According to rev-vdW-DF2//r²SCAN+rVV10, benzene adsorbed on Si(111), with one H on each top Si atom (undissociated, 0.87 molecules/nm²) (remark: not checked against measurements) has an adsorption energy, negative when adsorption is favourable of -0.33 eV. According to r²SCAN+rVV10, Si2Cl6 adsorbed on fluorinated bixbyite In2O3(111) with 3.4 bridging F per nm² (undissociated, 0.56 molecules/nm²) (remark: not checked against measurements; at best metastable, as a reacted form is lower in r2SCAN+rVV10; a bond of the surface opens) has an adsorption energy, negative when adsorption is favourable of -1.46 eV. According to optB88-vdW//rev-vdW-DF2, CH3CH(CH3)CH3 on the Al-terminated (110) surface of D0₂₃ ZrAl3 (remark: the same calculation in rev-vdW-DF2 missed its lab check) has a surface binding energy of the adsorbate, E_b (negative if bound) of -0.43 eV and a formation energy with CH4(g) and H2(g) as reference states of 1.47 eV. At the r²SCAN+rVV10//rev-vdW-DF2 level, SiHCl3 adsorbed on Si-terminated IrSi(011) (axes b < a < c) carrying 7.6 preadsorbed Si per nm² (supercell area of 1.57 nm²) (remark: the same calculation in rev-vdW-DF2 missed its lab check on clean surfaces) shows a surface binding energy of the adsorbate, E_b (negative if bound) of -0.47 eV and an adsorption energy penalty vs. the clean surface (positive = weaker binding) of 0.07 eV. At the optB88-vdW//rev-vdW-DF2 level, N2H4 adsorbed on Ru(0001) precovered with 2.9 tmm per nm² (1.02 nm² cell, tmm: trimethylenemethane) (remark: the same calculation in rev-vdW-DF2 missed its lab check on clean surfaces) shows a surface binding energy of the adsorbate, E_b (negative if bound) of -0.58 eV and an adsorption energy penalty vs. the clean surface (positive = weaker binding) of 1.09 eV. At the rev-vdW-DF2 level, SiH3N(CH3)2 on Me-amd-precovered Co/Si-terminated CoSi(100) (3.2 Me-amd/nm²) (1.56 nm² cell, Me-amd: N,N'-dimethylacetamidinate) (remark: this method missed its lab check on clean surfaces; it may split as it lands; the layer has a lower arrangement that the search missed) shows a surface binding energy of the adsorbate, E_b (negative if bound) of -0.50 eV. According to r²SCAN+rVV10//rev-vdW-DF2, N2O adsorbed on Rh(111) precovered with 1.9 (Cp) per nm² (1.57 nm² cell) (remark: the same calculation in rev-vdW-DF2 missed its lab check on clean surfaces; the slab's lower magnetic state isn't used) has a surface binding energy of the adsorbate, E_b (negative if bound) of -0.94 eV. According to RPBE//rev-vdW-DF2, HCl(ads) on NiSi2(111) with Si termination and a precoverage of 10.4 Si/nm² (supercell area of 1.15 nm²) (remark: the same calculation in rev-vdW-DF2 missed its lab check on clean surfaces) has a surface binding energy of the adsorbate, E_b (negative if bound) of -0.05 eV and an adsorption energy penalty vs. the clean surface (positive = weaker binding) of -0.07 eV.